Within HSE06, Sc on Hf's site in HfZrO4 (P21) (an ordered alloy) (remark: less sure for a partly filled d or f shell; the host's gap may be too narrow; not checked against measurements) is found to have a (1+/1-) defect level above the top of the valence band of 1.06 eV and a (1+/1-) defect level below the bottom of the conduction band of 4.67 eV.

Within HSE06, Ti_i (within the layer) in free-standing single-layer TiS3 (remark: depends on the cell's size; the same atoms are lower as another defect; a charge is only barely stable; such values missed their lab check) is found to have a (2+/1+) defect level above the top of the valence band of 0.14 eV, a (2+/1+) defect level below the bottom of the conduction band of 0.96 eV and a Fermi-level position of the +2/+1 charge-state transition, with the vacuum level as zero of -5.63 eV.

an extra Rh atom in amorphous Hf2Si2O5N2 (mean over cells' lowest sites) was studied in r²SCAN+rVV10 on r²SCAN geometries (remark: not checked against measurements; a learned potential made the glass), where its (2+/1+) defect level above the top of the valence band equals 0.92 eV, its (1+/0) defect level above the top of the valence band equals 1.71 eV and its (0/1-) defect level above the top of the valence band equals 1.95 eV.

Within DD-r²SCAN, an yttrium atom occupying a germanium lattice site (Y_{Ge}) in rutile germania (P4_2/mnm, no. 136) (net magnetization 1 μB (q = 0), 0 μB (q = -1)) is found to have a (0/1-) defect level above the top of the valence band of 1.00 eV and a (0/1-) defect level below the bottom of the conduction band of 4.00 eV.

A nitrogen atom occupying an oxygen lattice site (N_{O}) in zircon (ZrSiO4) was studied in r²SCAN with HSE06 band edges (remark: an unsure finite-size correction; the host's gap may be too narrow; this method missed its lab check), where its (4+/0) defect level above the top of the valence band equals 1.46 eV and its (4+/0) defect level below the bottom of the conduction band equals 4.99 eV.

A vanadium atom occupying a silicon lattice site paired with a gallium atom occupying a silicon lattice site in 4H-silicon carbide (P6_3mc, no. 186) (Si(h) and Si(k) sites, total magnetization 1 μ_B (q = -1) and 2 μ_B (q = -2)) was studied in DD-r²SCAN (remark: the pair isn't bound at some charges), where its (1-/2-) defect level above the top of the valence band equals 2.65 eV and its (1-/2-) defect level below the bottom of the conduction band equals 0.85 eV.

As on Al's site in alpha-Al2O3 (R-3c) (net spin 0 μB at charge -2 and 1 μB at charge -3) was studied in r2SCAN (remark: one charge is never the lowest (negative U); this method missed its lab check), where its (2-/3-) defect level above the top of the valence band equals 6.90 eV and its (2-/3-) defect level below the bottom of the conduction band equals 0.25 eV.

Within DD-RSH-CAM, Ni on Ti's site in Pb2ZrTiO6 (R3m) (remark: less sure for a partly filled d or f shell; this method missed its lab check) is found to have a (2+/2-) defect level above the top of the valence band of 0.62 eV and a (2+/2-) defect level below the bottom of the conduction band of 3.80 eV.

C on O's site next to Hf on Ga's site in β-Ga2O3 (C2/m) (in its lowest form at each charge) was studied in r2SCAN (remark: the pair may not be bound; its two charges lie on unlike sites or axes; not checked against measurements), where its (1+/1-) defect level above the top of the valence band equals 2.32 eV, its d(ET − EV)/dp, +1/-1 level equals 18 meV/GPa and its rate of change with pressure of EC − ET for the (+1/-1) level equals 27 meV/GPa.

Within r2SCAN, the nitrogen–tin complex (N_{i}–Sn_{Si}) in diamond cubic silicon (Fd-3m, no. 227) (net magnetization 1 μB (q = 0), 0 μB (q = -1), metastable geometry for q = 0) (remark: this method missed its lab check) is found to have a (0/1-) defect level above the top of the valence band of 0.77 eV and a (0/1-) defect level below the bottom of the conduction band of 0.00 eV.

A lead atom occupying an aluminum lattice site (Pb_{Al}) in ordered AlSb0.5As0.5 (P-4m2, no. 115) (alloy with ordered site occupancies) was studied in HSE06 (remark: spin-orbit coupling matters here, and is left out; this method missed its lab check), where its (1+/0) defect level above the top of the valence band equals 1.05 eV and its (1+/0) defect level below the bottom of the conduction band equals 0.29 eV.

Within DD-r²SCAN, Cd on Ga's site next to Zn on Ga's site in wurtzite GaN (P63mc) (net spin 1 μB at charge -1 and 0 μB at charge -2, in a metastable form at charge -2) (remark: the pair isn't bound at some charges) is found to have a (1-/2-) defect level above the top of the valence band of 1.53 eV and a (1-/2-) defect level below the bottom of the conduction band of 2.16 eV.

Within DD-r²SCAN, antisite boron on the nitrogen sublattice (B_{N}) in c-boron nitride (net magnetization 0 μB (q = +2), 1 μB (q = +1)) (remark: the spin is unsure) is found to have a (2+/1+) defect level above the top of the valence band of 0.64 eV and a (2+/1+) defect level below the bottom of the conduction band of 6.04 eV.

Within HSE06, Si on As's site next to a vacancy of As in zinc-blende GaAs (F-43m) (in its lowest form at each charge) is found to have a (2+/0) defect level above the top of the valence band of 0.33 eV, a d(ET − EV)/dp, +2/0 level of -97 meV/GPa and a rate of change with pressure of EC − ET for the (+2/0) level of 214 meV/GPa.

Within r2SCAN, the vacancy–vacancy complex (Va_{Si}–Va_{O}) in low quartz (silica) (lowest-energy structure taken separately for each charge) (remark: not checked against measurements) is found to have a (0/1-) defect level above the top of the valence band of 2.59 eV.

A phosphorus atom occupying a silicon lattice site (P_{Si}) in sinoite (disilicon dinitride oxide) (net magnetization 0 μB (q = -1), 1 μB (q = -2)) was studied in DD-r²SCAN (remark: it has rearranged away from the named sites; one charge is never the lowest (negative U)), where its (1-/2-) defect level above the top of the valence band equals 7.16 eV and its (1-/2-) defect level below the bottom of the conduction band equals 0.89 eV.

Within DD-RSH-CAM, a vanadium atom occupying a silicon lattice site in silicon carbodiimide nitride (Aea2, no. 41) (remark: less sure for a partly filled d or f shell; this method missed its lab check) is found to have a (1+/0) defect level above the top of the valence band of 1.48 eV, a (1+/0) defect level below the bottom of the conduction band of 5.98 eV, a (0/1-) defect level above the top of the valence band of 2.97 eV and a (0/1-) defect level below the bottom of the conduction band of 4.49 eV.

Within DD-r²SCAN, Ti on Y's site in cubic Y2O3 (Ia-3) (in its lowest form at each charge) (remark: not checked against measurements) is found to have a (0/1-) defect level above the top of the valence band of 5.95 eV, a d(ET − EV)/dp, 0/-1 level of 47 meV/GPa and a rate of change with pressure of EC − ET for the (0/-1) level of -18 meV/GPa.

Within HSE06, the tin–nitrogen complex (Sn_{Hf}–N_{O}) in monoclinic hafnia (lowest-energy structure taken separately for each charge) (remark: its two charges lie on unlike sites or axes; not checked against measurements) is found to have a (2+/1+) defect level above the top of the valence band of 1.68 eV, a d(ET − EV)/dp, +2/+1 level of -3 meV/GPa and a rate of change with pressure of EC − ET for the (+2/+1) level of 3 meV/GPa.

Os on Ti's site in tetragonal SrTiO3 (I4/mcm) (net spin 1 μB at charge +3 and 2 μB at charge +2) was studied in HISS (remark: depends on the cell's size; may include a distortion of the host itself; this method missed its lab check), where its (3+/2+) defect level above the top of the valence band equals 1.16 eV and its (3+/2+) defect level below the bottom of the conduction band equals 2.89 eV.

The nitrogen–fluorine complex (N_{O}–F_{O}) in rhombohedral perovskite LAO (lowest-energy structure taken separately for each charge) was studied in r2SCAN (remark: its two charges lie on unlike sites or axes; not checked against measurements), where its (1+/0) defect level above the top of the valence band equals 1.19 eV.

an extra Co atom in densified amorphous SiO2 (mean of per-cell minimum-energy sites) was studied in r2SCAN (remark: not checked against measurements; the glass is a bond-switching model; charge or spin leaves the guest in some cells; inside a band), where its (3+/2+) defect level above the top of the valence band equals -1.00 eV.

Within HSE06, Zn on In's site next to interstitial H in bixbyite In2O3 (Ia-3) (in its lowest form at each charge) (remark: not checked against measurements) is found to have a (1+/0) defect level above the top of the valence band of 0.41 eV, a d(ET − EV)/dp, +1/0 level of -13 meV/GPa and a rate of change with pressure of EC − ET for the (+1/0) level of 50 meV/GPa.

Within r2SCAN, Sb on Zn's site in ZnTe (F-43m) (net spin 1 μB at charge +2 and 0 μB at charge +1) (remark: one charge would lose its carrier to a band; this method missed its lab check) is found to have a (2+/1+) defect level above the top of the valence band of -0.14 eV and a (2+/1+) defect level below the bottom of the conduction band of 1.94 eV.